SiSe2 (space group I-42d), (110) surface, 6.3 Å film; DFT-LDA; electron affinity (EA): 4.5 eV
alpha-HGaO2 (space group Pnma), (010) surface, 6.0 Å film; DFT (PBEsol); electron affinity (EA): 4.5 eV
wurtzite ZnO (space group P63mc), (10-10) surface, 5.7 Å film; PBE0@PBE; electron affinity (EA): 4.1 eV [lab value: electron affinity = 4.6 eV (single crystal, (10-10) face, sputtered and annealed, extrapolated to time zero after annealing, ARUPS)]
3C-SiC (space group F-43m), (110) surface, 10.9 Å film, hydrogen-capped; DFT (PBEsol); electron affinity (EA): 3.4 eV
(0001) 4H-germanium surface, film thickness: 6.6 Å, termination: H; DFT (PBEsol); electron affinity (EA): 3.9 eV
potassium fluoride, slab model of the (001) surface, about 14 Å thick, with silver in place of the outermost potassium; DFT-LDA; electron affinity (EA): 5.1 eV
WMoS4 (space group C2/m), sheet, 1 layer; HSE06@PBE; electron affinity (EA): 3.6 eV
(10-10) wurtzite boron phosphide surface, slab thickness = 8.3 Å; PBE+D3(BJ); electron affinity (EA): 4.4 eV